the gas-phase abstraction Co(Me-amd)2 + H → Co(CH3NC(CH3)NCH2)(Me-amd) + H2 (Me-amd: N,N'-dimethylacetamidinate) was studied in ωB97X-D3(BJ) (remark: spin-contaminated), where its Hirshfeld charge q(Co) in the first product equals 0.28 e.